rev-vdW-DF2 run on PF2O/Ir(111) finished: net Bader charge on the adsorbate = -0.23 e, work function change on adsorption (one adsorbate per 1.03 nm²) = 0.21 eV, highest harmonic wavenumber of the adsorbate = 971 cm-1
rev-vdW-DF2 run on NO/Ru(10-11) (remark: this method missed its lab check on binding energies) finished: harmonic free energy of adsorption at 10 Pa (200 °C) = -1.79 eV, harmonic free energy of adsorption at 10 Pa (300 °C) = -1.52 eV, harmonic free energy of adsorption at 10 Pa (400 °C) = -1.26 eV
r2SCAN run on praseodymium-doped HfO2 in the polar Pca2_1 phase, Pr on 12.5% of cation sites with compensating V_O on 3.12% of O sites, unstressed, disorder represented by a single Hf28Pr4O62 quasirandom cell (remark: not checked against measurements; the polar phase is strongly distorted) finished: mean optical permittivity = 4.62
HSE06 on r2SCAN geometries run on amorphous InGaZnO4 with a low mass density of 5.53 g cm⁻³, O atom (neighbours Ga at 1.85 Å (which has 4 O), Ga at 1.89 Å (3 O), Zn at 2.01 Å (4 O); 2.94 Å from the defect) at an O vacancy (charge +1; the missing O was bonded to 1 In and 2 Ga; nearest metals Ga at 1.7 Å, In at 1.8 Å, Ga at 2.5 Å, Zn at 3.4 Å and In at 3.4 Å) (remark: a learned potential made the glass; this form is never the stable one in HSE06) finished: net s spin on the atom (in its PAW sphere) = 0.010 electrons, net p spin on the atom (in its PAW sphere) = 0.059 electrons
r2SCAN+rVV10 run on β-Si3N4(0001) with surface group densities of 6.0 nm⁻² for OH and 6.0 nm⁻² for NH, etch step (*N)2(*NH)SiF + H2O(g) → (*N)(*NH)SiF(OH) + *NH (H2O breaking the Si-N back bond (to *N)), cell area 1.50 nm² (remark: the saddle covers only a later part of the step; the saddle may be that of another motion; the surface is metastable, as it has a lower form) finished: change in the cell's outward dipole (at the transition state, from the surface before the step) = 0.23 e Å
rev-vdW-DF2//r2SCAN+rVV10 run on Cl-terminated Si(111) (one Cl per top Si atom) with 5.2 Cl per nm² additionally adsorbed, reaction Cl(g) → Cl(surface), 1.15 nm² supercell (remark: r2SCAN+rVV10 missed its lab check on metals; a rebuilt layer, which a real surface needn't reach) finished: mean reaction energy (from zero up to this coverage) = -2.48 eV
CCSD(T)//PBE0-D3(BJ) run on gas-phase reaction SnMe3(NEtMe) → SnMe3(NHMe) + C2H4 (remark: not checked against measurements) finished: activation enthalpy at 298 K (one step) = 249.7 kJ/mol
r2SCAN+rVV10 run on bare Mo(110), inhibitor layer of acetylacetone (enol) (bound by Hacac → C5H7O2* + ½ H2), 1.54 nm² cell, 0.7 molecules per nm² (remark: this form may be reached only by further steps) finished: fraction of the surface covered by the molecules' van der Waals spheres = 0.23, diameter of the widest opening = 8.2 Å, mean height of the molecules' top atoms above the surface = 4.1 Å
transition-state theory on HSE06-D3(BJ)//r2SCAN+rVV10 run on chlorine-terminated Ge(110) surface, reaction SiH4(g) + Cl* → H* + SiH3Cl(g) (exchange with a surface group; the two bonds swap partners) at a surface Ge atom, 1.36 nm² supercell (remark: not checked against measurements; includes the strain of a crowded layer) finished: log10 of the rate of crossing the barrier in s⁻¹ (from the gas at 1 Torr, per free site, 300 °C) = -12.5, log10 of the rate of crossing the barrier in s⁻¹ (from the gas at 1 Torr, per free site, 400 °C) = -10.2, log10 of the rate of crossing the barrier in s⁻¹ (from the gas at 1 Torr, per free site, 500 °C) = -8.5
ωB97M-V//ωB97X-D3(BJ) run on dissociative electron attachment to gas-phase PHF yielding H⁻ and PF (remark: not checked against measurements) finished: thermochemical threshold energy at 0 K = 2.35 eV
ωB97X-D3(BJ) run on gaseous TiH4⁻, doublet, anion of: titanium tetrahydride finished: Hirshfeld charge on the Ti atom = 0.04 e, Hirshfeld charge on each H atom = -0.26 e, Hirshfeld spin population on the Ti atom = 0.99, Hirshfeld spin population on each H atom = 0.00
HSE06 ΔSCF on r2SCAN+rVV10 geometries run on a-SiO2 with OH coverage of 4.1 nm⁻², Si atom (in ClSi; bonded to Cl, and to 3 O of the surface) of the adsorbed product of the step O-H* + (O)2SiCl2* → (O)3SiCl* + HCl (earlier: SiCl4 binds at O-H and loses Cl as HCl, then the grafted group loses Cl as HCl to another O-H), θ = 0.69 nm⁻² (remark: its lab check passed, but had no case like this; one small patch, and a learned potential made the glass; the surface is metastable, as it has a lower form; the product may have lower forms) finished: core-level Si 2p3/2 binding energy (from the vacuum level of the adsorbate-free surface, calibrated to one measured line) = 109.26 eV, core-level Si 2p3/2 binding-energy shift (relative to the substrate's own line) = 0.34 eV
PBEsol ΔSCF on r2SCAN geometries run on diamond (C), Mg-O pair (Mg_C–O_C), charge -2, atom: O with 2 C at 1.38 Å and 1 Mg at 1.72 Å, part of the defect (remark: such values missed their lab check) finished: core-level O 1s binding-energy shift (relative to interstitial O at charge 0) = -0.96 eV
r2SCAN+rVV10 run on Na2Si2O5 in non-crystalline form, reaction Si-O + H2O → Si-OH + H-O of one molecule with one Si-O bond, at one 1.56 Å bond picked as typical, with the attacked Si bonded to 4 O, and the leaving O to 1 Si and 3 Na at angles of 112°, 113° and 144° to the bond, before the molecule comes (remark: a learned potential made the glass) finished: Bader charge of the attacked Si = 3.22 e, Bader charge of the leaving O = -1.60 e
LDA run on tetragonal (P42/nmc) ZrO2 with Pr on 6.25% of the cation sites and compensating vacancies on 1.56% of the O sites, stress-free, one quasi-random Zr30Pr2O63 cell (remark: not checked against measurements) finished: mean optical permittivity = 5.53
r2SCAN+rVV10 run on polar orthorhombic (Pca21) Hf0.5Zr0.5O2 with Y on 12.5% of the cation sites and Nb on 12.5% of the cation sites, stress-free, one quasi-random Hf12Zr12Y4Nb4O64 cell, single domain, axis 1 the long one and 3 along the polarization as counted from fluorite (remark: not checked against measurements) finished: elastic constant C44 = 86 GPa, elastic constant C55 = 83 GPa, elastic constant C66 = 122 GPa